Simulation summary

PBE+D3(BJ) predicts that Br substituting for Se (site 1 of 3) in PdTeSe (space group P3m1) (1 in 12) has a density of states within about 0.4 eV of the Fermi energy of 0.479 states/eV per atom.
PET-OMAD-S (machine-learned potential) predicts that monoclinic CsGaSe3 (space group P21/c) has an enthalpy of formation of -0.77 eV/atom.